Formula & Space group & System & Method & Remark & Result \\
\hline
3H-decorated Si vacancy near the Si$_4$O$_5$N$_2$/Si(001) interface & - & 3.4 Å deep in Si, measured from interface 1 & HSE06 & one site in one model; a nearby site is lower; a lower state of another sort isn't counted; a broken-symmetry spin state; not checked against measurements & binding energy (positive if bound) relative to 3 separate atoms of interstitial H 5.5 Å into the Si (Fermi level at mid-gap of Si) 6.50 eV \\
rhombohedral YOF & R-3m & Ir on Y's site & r2SCAN with HSE06 band edges & spin-orbit coupling matters here, and is left out; less sure for a partly filled d or f shell; the carriers may be the host's own; a charge may not be stable; the host's gap may be too narrow & (2+/3+) level relative to the valence band maximum 0.89 eV; (2+/3+) level's depth below the conduction band minimum 5.75 eV \\